PBE run on orthorhombic Hf2TiNb2C2N3 (space group Imm2) (remark: doubtful: it includes the strain energy of another functional's geometry) finished: energy of mixing from Ti3Nb2C2N3 and Hf3Nb2C2N3 in the Imm2 structure = 7.270 meV/atom